Ag8Ge (space group I4/mmm), lattice parameters set to Pd8Ge values / GGA-PBEsol / bulk modulus B: 239 GPa
Ru3MoSi2 (space group P4/mmm) / SevenNet-l3i5 (machine-learned potential) / bulk modulus B: 288 GPa
ordered NbMoS3.5Se0.5 (space group P3m1) / GFN1-xTB (tight binding) (remark: doubtful: it relaxed to a cell whose proportions differ from the given one's by over 8%) / DOS near EF (about ±0.4 eV): 0.500 states/eV per atom
CuAg4Ir3 (space group P2/m), lattice parameters set to Co3Ag4Cu values / r²SCAN / DOS near EF (about ±0.2 eV): 0.948 states/eV per atom
ZnCd2Mg3O6 (space group P3m1) / HSE / calculated lowest direct band-gap energy E_dir: 1.510 eV / direction-averaged hole mass mh (harmonic mean): 1.058 m0
Al6Cu2IrPt (space group P3m1) / vdW-DF-cx (remark: doubtful: it includes the strain energy of another functional's geometry) / heat of formation: -0.53 eV atom⁻¹
WMnB (space group P4/mbm) / GGA-PBEsol / c13: 196.8 GPa / c33: 519.1 GPa / c44: 186.6 GPa / polycrystalline Poisson's ratio ν (Hill average): 0.265 / vL (polycrystal): 6.343 km/s / polycrystalline transverse sound velocity: 3.586 km/s
NbTlNa2O4 (space group I-42m), (110) in-plane biaxial strain of -1% / GGA-PBEsol / electron effective mass m*: 0.64 m0
aluminium sulphide (space group I41md) / mBEEF / V/N: 24.2 Å³ per atom
CuAg (space group P4/mmm), -1.5% strain applied along the [110] axis / r²SCAN / DOS near EF (about ±0.2 eV): 0.277 states/eV per atom / avg. Fermi velocity vF: 10.46 10⁵ m/s / ΔE vs. the undeformed cell: 0.841 meV atom⁻¹ / σ_uniaxial (tensile > 0): -1.253 GPa
CuZnGa2In2O8 (space group Pm), -1% strain applied along the [010] axis / r²SCAN / lattice parameter along the a axis: 5.852 Å / b-axis lattice constant: 3.330 Å / unit-cell parameter c: 8.598 Å / density ρ: 6.373 g/cm^3 / average nearest-neighbor distance ⟨dNN⟩: 1.973 Å / shortest O–neighbor distance in the first coordination shell: 1.919 Å
Nb3ScC2P2 (space group P3m1) / HSE12s+SOC / DOS near EF (about ±0.2 eV): 0.194 states/eV per atom
Mo2W5Nb (space group I4/mmm) / r²SCAN+rVV10 / calculated bandgap: 0.00 eV
Ca7Sb3O2 (space group I4/mmm) / MACE-MPA-0 (machine-learned potential) / c44: 27.25 GPa / polycrystalline Poisson's ratio ν (Hill average): 0.206 / vL (polycrystal): 4.558 km/s / polycrystalline transverse sound velocity: 2.774 km/s / Debye characteristic temperature from elastic data: 311.1 K
YScO3 (space group Pnma), +1.5% uniaxial strain along [100], other dimensions held / HSE / strong-absorption edge at α = 10 × 10⁴ cm⁻¹: 6.576 eV / R(589 nm): 11.22 % / RI at 589 nm: 2.007 / Im(ñ) at 589 nm: 0.000 / RI at 193 nm: 2.741 / Im(ñ) at 193 nm: 0.053
InFeLa2 (space group P4/mmm) / r²SCAN (remark: doubtful: it relaxed to a cell whose proportions differ from the given one's by over 8%) / R(589 nm): 58.52 % / RI at 589 nm: 3.268 / Im(ñ) at 589 nm: 3.646 / RI at 193 nm: 0.896 / Im(ñ) at 193 nm: 1.973